DFT results

At the LAK on r2SCAN geometries level, an O atom (bonded to 1 Ga and 3 Zn; 3.51 Å from the defect) at an O vacancy (charge +2; the missing O was bonded to 1 In, 1 Ga and 1 Zn; nearest metals Zn at 2.2 Å, Ga at 2.5 Å, In at 2.7 Å, Ga at 3.2 Å and In at 3.4 Å) in melt-quenched amorphous InGaZnO4 (quench rate 3 K/ps) (remark: such values missed their lab check; a learned potential made the glass) shows a ¹⁷O quadrupolar coupling constant C_Q of 1.35 MHz.